Calculated properties

| Compound | Case | Theory | Remark | Result |
|---|---|---|---|---|
| reaction Mo(PhEt)* + O* → Mo(cyclo[C(CHCH3)CHCHCHCHCH])* + OH* on Mo(111) | PhEt: ethylbenzene | rev-vdW-DF2 | this method missed its lab check | activation barrier from the separately adsorbed reactants 0.98 eV |
| hexamethyldisiloxane adsorbed on α-cristobalite SiO2(101) with 4.9 single silanols per nm² | coverage 0.61 per nm², intact | r²SCAN+rVV10 | - | net Bader charge on the adsorbate 0.05 e; vacuum level shift on adsorption -0.35 eV |
| pristine Pt(111) surface | reaction Ru(dmbd)(CO)3 → Ru(dmbd)(CO)2* + CO* (dissociative adsorption; dmbd = 2,3-dimethylbutadiene), 1.07 nm² surface cell | r²SCAN+rVV10 | its electronic state is in doubt | Ru-C distance at the transition state (a bond that the reaction breaks) 2.55 Å; lower bound on the transition state's imaginary frequency 161 cm-1 |
| aluminum arsenide | magnesium at an interstitial site, μ_i = μ_i(pure element) for every species | rev-vdW-DF2 with HSE06 band edges | a lower state may be missing; not checked against measurements | formation energy with Fermi level in mid gap 1.26 eV; most stable charge with Fermi level in mid gap 2 e |
| amorphous Si3N4 with 4.3 NH2 and 4.3 NH per nm² | surface Si atom (bonded to 3 N, and to C of the adsorbate; 1.3 Å below the adsorbate-free surface's top heavy atom) beside reacted InMe3 (split into C2H6In (on N) and CH3 (on Si)), coverage 0.86 per nm² | r²SCAN+rVV10 | one small patch, and a learned potential made the glass; the surface is metastable, as it has a lower form; other products may be lower | shortest bond length Si-N 1.73 Å; longest bond length Si-N 1.75 Å; bond length Si-C (to the adsorbate) 1.87 Å |
| gas-phase dissociative ionization e⁻ + SiF3(dmae) → SiF2(dmae) + F⁺ + 2 e⁻ | dmae: 2-dimethylaminoethoxo | ωB97M-V//ωB97X-D3(BJ) | not checked against measurements | thermochemical threshold energy at 0 K 24.32 eV |
| aqueous cleavage of the Hf-O bond of Hf(OH)3-OAl(OH)2(H2O) (a cluster model of doped or mixed HfO2) by water | microsolvated by 3 additional waters, hydrolysis in pure water | ωB97M-V/SMD//B3LYP-D4 | this method missed its lab check; includes the metal's uptake of water; the metal may hold too few waters; forms with a further bridge, which can be much lower, were left out | Gibbs energy of the reactant complex relative to the separated reactants (25 °C) -83.6 kJ/mol; Gibbs energy of the transition state relative to the separated reactants (Hf-O breaks, 25 °C) -19.2 kJ/mol; Gibbs energy of the product complex relative to the separated reactants (25 °C) -73.7 kJ/mol |
| amorphous In-Ga-Zn oxide (In:Ga:Zn = 2:1:2) | In atom (neighbours O at 2.09, 2.12, 2.20, 2.21 and 2.25 Å; nearest metal In at 3.09 Å; 2.49 Å from the defect) at an O vacancy holding two H (charge +1; as two H on metals; the missing O was bonded to 3 In and 1 Zn; nearest metals In at 2.0 Å, Zn at 2.1 Å, In at 2.3 Å, In at 2.5 Å and Zn at 3.6 Å) | LAK on r²SCAN geometries | a learned potential made the glass; the structure isn't a minimum in HSE06; this form is never the stable one in HSE06 | net s spin on the atom (in its PAW sphere) -0.002 electrons; net p spin on the atom (in its PAW sphere) -0.001 electrons; net d spin on the atom (in its PAW sphere) 0.002 electrons |
| Si(100)-(2×1), with one H on each dimer atom | one impact of a neutral 25 eV Ar atom, incident along the normal, on a line that passes 1.92 Å from Si 1.2 Å below the top and 0.14 Å from Si 2.5 Å below the top, slab at 0 K, depths below the host's highest atom, negative above it | r²SCAN molecular dynamics | one trajectory, not a mean | kinetic energy of the projectile (at 40.2 fs) 5.22 eV; kinetic energy of the projectile (at 42.1 fs) 3.12 eV; kinetic energy of the projectile (at 166.7 fs) 0.07 eV; kinetic energy of the projectile (at 292.1 fs) 0.14 eV; kinetic energy of the projectile (at 417.5 fs) 0.03 eV; kinetic energy of the projectile (at 542.9 fs) 0.01 eV |
| hydroxylated (0001) surface of α-Al2O3 at a bridging OH coverage of 15.3 nm⁻² | band of the skeletal bend at Al bonded to six O (mixed with the Hf-O stretch of O bonded to two Al and Hf; Al-O stretch of O bonded to two Al and Hf; one mode per cell) at the reacting site after the step O-H* + HfCl4 → O-HfCl3* + HCl, cell area 1.4 nm² | r²SCAN+rVV10 | not checked against measurements; the product may have lower forms | infrared intensity (per cell, field normal to the surface) 120 km/mol |
| non-crystalline In–Ga–Zn oxide with [In]:[Ga]:[Zn] = 1:3:2 | O atom (neighbours Ga at 1.83 Å (which has 4 O), Ga at 1.83 Å (5 O), Zn at 1.89 Å (4 O)), quenched structure 4, no defects, broadening of 1 eV, energy axis shifted so the ZnO peak matches experiment | LAK with a full core hole on r²SCAN geometries | such values missed their lab check; a learned potential made the glass | onset of the O K-edge absorption (where the cross-section reaches 0.25 Mb) 533.01 eV; centroid of the O K-edge absorption (over 528 to 548 eV) 538.70 eV; peak energy of the O K-edge absorption (1st of 2 peaks) 535.5 eV; peak energy of the O K-edge absorption (2nd of 2 peaks) 539.3 eV |
| SiH⁺ formation via neutral loss of SiH3 from SiH3SiH⁺ in the gas phase | - | ωB97M-V//ωB97X-D3(BJ) | not checked against measurements | dissociation energy at 0 K 2.16 eV |